First-principles data

| formula | symmetry | case | functional | remark | result |
|---|---|---|---|---|---|
| RbZrBr3 | P63/mmc | on the lattice of RbTiBr3 | PBEsol | - | N(E) within ~0.2 eV of E_F 0.563 states/eV per atom |
| Pd₂CoSn | #216 | - | rev-vdW-DF2 | - | N(E) within ~0.2 eV of E_F 1.256 states/eV per atom; mean Fermi speed 2.658 10⁵ m/s; degree of spin polarisation around E_F -63.49 %; largest on-site spin moment 1.225 μB |
| AlPS₂ | #13 | - | r2SCAN | - | N(E) within ~0.2 eV of E_F 0.206 states/eV per atom |
| Ti₅Ir₃ | #229 | - | PBEsol | - | N(E) within ~0.2 eV of E_F 0.921 states/eV per atom; Hill shear modulus 63.16 GPa; aggregate Young's modulus Y (VRH) 172.5 GPa; c11 267.1 GPa; c12 187.6 GPa; c44 86.13 GPa |
| BaYb2NiO5 | Immm | +1.5% uniaxial strain along [001], other dimensions held | PBEsol | 4f moments left out | N(E) within ~0.2 eV of E_F 0.318 states/eV per atom; degree of spin polarisation around E_F -67.80 %; largest on-site spin moment 0.884 μB |
| CaAg₂ | #74 | -2% biaxial strain in the (001) plane | mBEEF | doubtful: the k-mesh, or the interpolation on it, may be too coarse | N(E) within ~0.2 eV of E_F 0.355 states/eV per atom |
| BaNiPdP₄ | #119 | -1% uniaxial strain along [100] | PBEsol | - | N(E) within ~0.2 eV of E_F 0.354 states/eV per atom; elastic strain energy 0.255 meV atom⁻¹; applied uniaxial stress (σ > 0 for tension) -0.384 GPa |
| NaAlSi | #129 | +2% biaxial strain in the (001) plane, other dimensions held | PBEsol+D3(BJ) | - | N(E) within ~0.2 eV of E_F 0.142 states/eV per atom; elastic strain energy 5.874 meV atom⁻¹; average in-plane stress (σ_xx + σ_yy)/2 (tensile > 0) 2.383 GPa |
| Nb8Cr | I4/mmm | - | r2SCAN | - | N(E) within ~0.2 eV of E_F 1.294 states/eV per atom |
| Ag₂Te₂Se | #12 | -3% biaxial strain in the (001) plane | LAK | - | N(E) within ~0.2 eV of E_F 0.466 states/eV per atom |
| La₆InGe₂ | #189 | on the lattice of La6InSn2 | PBEsol | - | N(E) within ~0.2 eV of E_F 1.205 states/eV per atom |
| α-Pt₂Si | - | - | vdW-DF-cx | - | N(E) within ~0.2 eV of E_F 0.246 states/eV per atom; mean Fermi speed 10.81 10⁵ m/s; Hill shear modulus 61.51 GPa; aggregate Young's modulus Y (VRH) 168.8 GPa; c11 289.4 GPa; c12 218.2 GPa |